Crystal, Symmetry, Method, "E_rel (reference: Cm ordering, 41% unlike pairs) [meV per atom]"
monoclinic BiSbTe₃, "Cm, #8", PET-OMat-S+D3(BJ) (machine-learned potential), 1.777